Simulation summary

Q: What does r2SCAN give for Nb1 Si1 in Pnma, No. 62?
A: The ρλ along the worst axis is 15.4 ×10⁻¹⁶ Ω m².

Q: What does r2SCAN give for Au3 Ge1 Sr1 in P4/nmm, No. 129?
A: The ρλ along the worst axis is 16.9 ×10⁻¹⁶ Ω m².

Q: What does r2SCAN give for C1 Sb1 Si1 Y4 in Cmcm, No. 63?
A: The ρλ along the worst axis is 31.6 ×10⁻¹⁶ Ω m².

Task: estimate the r2SCAN result for Ga5 Mg2 Ru3 in C2/c, No. 15.
Answer: ρλ along the worst axis 57.5 ×10⁻¹⁶ Ω m²